[LAK on r2SCAN geometries] amorphous In-Ga oxide (In:Ga = 1:5), O atom (bonded to 3 Ga at 1.85 to 2.02 Å), defect-free, quenched sample 2 (remark: such values missed their lab check; a learned potential made the glass): nuclear quadrupole coupling constant C_Q of ¹⁷O = 5.21 MHz
[rev-vdW-DF2] elementary step N2* → 2N* on the Ru(10-11) surface (remark: not checked against measurements): reaction energy with each species adsorbed separately = -1.42 eV